First-principles data

Q: What does r2SCAN give for ordered Cs0.5Rb0.5K0.75Na0.25S (Fmm2)?
A: The V/N is 33.7 Å3/atom.